Formula & Symmetry & System & Functional & Result \\
\hline
VTa$_{2}$NiSi$_{4}$ & Pmm2 & P = 3 GPa & HSE06 & density of states within about 0.2 eV of the Fermi level 0.258 states/eV per atom \\
Zr3TiC2In2 & P3m1 & - & PET-MAD-S 1.6 (machine-learned potential) & bulk modulus 103 GPa \\
CaPb2S3 & P-3m1 & on the lattice of CaSn2S3 & HISS & calculated smallest direct gap 1.780 eV; shear modulus (Hill average) 38.86 GPa; Young's modulus (Hill average) 99.02 GPa; elastic constant C11 119.8 GPa; elastic constant C12 40.54 GPa; elastic constant C13 56.83 GPa \\
Ta$_{2}$PtNiCu$_{2}$Al$_{2}$ & P$\bar{4}$m2 & - & PBEsol & elastic constant C33 231.8 GPa; elastic constant C44 75.52 GPa; Poisson's ratio (Hill average) 0.391; longitudinal speed of sound in a polycrystal 4.708 km/s; transverse speed of sound in a polycrystal 1.996 km/s; elastic Debye temperature 278.3 K \\